DFT results

[HSE06 ΔSCF on r²SCAN geometries] low-density amorphous InGaZnO4 (5.24 g/cm³), O atom (of a hydroxyl; neighbours Ga at 2.02 Å (which has 5 O), In at 2.06 Å (5 O); H at 0.981 Å; 0.98 Å from the defect) at interstitial H (charge +1; as a hydroxyl; nearest metals Ga at 2.5 Å, Ga at 2.6 Å, Zn at 2.6 Å, In at 2.7 Å and Ga at 2.9 Å) (remark: a learned potential made the glass; without the cell's charged background, about 0.2 eV higher per unit of positive charge): O 1s BE shift vs. mean O BE of the defect-free film = 0.97 eV
[PBEsol ΔSCF on r²SCAN+rVV10 geometries] amorphous SiO2 surface with OH at an areal density of 4.1 nm⁻², O atom (in a molecule with no bond to the surface; bonded to C; accepting an H bond from O) of intact adsorbed EtCOOH, coverage 0.69 per nm² (remark: not checked against measurements; one small patch, and a learned potential made the glass; the surface is metastable, as it has a lower form): core-level O 1s binding-energy shift (relative to O bonded to C in gaseous EtCOOH) = -0.42 eV
[r²SCAN ΔSCF] amorphous indium gallium zinc oxide with an atomic ratio of In:Ga:Zn = 1:3:2, O atom (neighbours Ga at 1.86 Å (which has 4 O), Zn at 1.94 Å (4 O), In at 2.14 Å (5 O)), defect-free, quenched sample 5 (remark: not checked against measurements; a learned potential made the glass): O 1s BE shift vs. mean O BE of the defect-free film = -0.29 eV
[HSE06 ΔSCF on r²SCAN+rVV10 geometries] hydroxylated monoclinic HfO2(-111) surface (2.3 terminal OH/nm², 2.3 bridging OH/nm²), O atom (in C4H13HfN2O; bonded to H and Hf) of the adsorbed product of the step O-Hf(NMe2)3* + H2O → O-Hf(NMe2)2(OH)* + HNMe2 (earlier: Hf(NMe2)4 binds at O-H and loses NMe2 as HNMe2), coverage 0.76 per nm² (remark: not checked against measurements; the product may have lower forms): O 1s binding energy shift relative to O bonded to 2 H in gas-phase H2O = -3.24 eV
[RPBE ΔSCF on r²SCAN+rVV10 geometries] clean cubic TaN(100) in a distorted geometry, O atom (bonded to C; one of 2 alike) of intact adsorbed Mo(CO)6, coverage 0.65 per nm² (remark: not checked against measurements; the thin slab distorts; the surface is metastable, as it has a lower form; the slab is probably too thin, so it may be 0.4 eV off; a charge-transfer final state, so the main line may lie higher): shift in oxygen 1s binding energy, referred to the vacuum level by adding the adsorbate-free surface's work function, from that of oxygen bonded to carbon in molybdenum hexacarbonyl vapor = -3.55 eV
[PBEsol ΔSCF on r²SCAN geometries] α-Al2O3, point defect Sn_Al, charge +1, atom: O with 3 Al at 1.85 to 2.02 Å and 1 Sn at 1.97 Å, 2.0 Å from the defect (remark: such values missed their lab check): O 1s core-electron binding energy shift (ΔCEBE) relative to the pristine lattice = 0.81 eV